DFT results

- monoclinic Al3B2P4As (Cm), (010) surface, 5.3 Å thick layer: r²SCAN electron affinity 5.2 eV
- ScCuSnS3 (P21/m), Hg substituting for Cu, 1 in 6: LDA calculated largest eigenvalue gap in the neighborhood of the Fermi level 0.294 eV, calculated ε(lowest unoccupied) − ε(highest occupied) 0.000 eV
- orthorhombic Hf-Zr-Co compound Hf2ZrCo (Cmc2_1): LDA (remark: doubtful: it includes the strain energy of another functional's geometry) enthalpy of mixing ΔH_mix from the Cmcm end members Zr3Co and Hf3Co 2.143 meV/atom
- beta-cristobalite-type GeO2 (I-42d), (110) surface, 9.0 Å film: PBE0@PBE calculated lowest direct bandgap 5.002 eV; vs experiment: bulk GeO2 (rutile, P42/mnm): band gap = 4.68 eV